Calculated properties

Ta5Fe (C2/m) was studied in HSE06, where its magnetization M equals 0.15 Bohr magnetons per atom. A (100) slab of VRh2Ga (I4/mmm) (5.9 Å thick layer) was studied in HSE06, where its magnetization M equals 0.36 Bohr magnetons per atom.